Calculated properties

r²SCAN run on 4H-ZnS [P63mc] finished: calculated Kane energy EP of the lowest direct interband transition = 7.21 eV
r²SCAN run on melilite-type Sr2MgGe2O7 finished: calculated Kane energy EP of the lowest direct interband transition = 3.95 eV